| Crystal | System | Theory | Remark | Segregation energy from its most stable site in bulk Ir (negative if bound) (most stable site) [eV] |
|---|---|---|---|---|
| B-decorated Σ5 (210)[001] symmetric tilt GB in face-centred cubic Ir | GB solute coverage = 1.21 atoms nm⁻² | PBEsol | the same calculation in r2SCAN missed its lab check | -1.90 |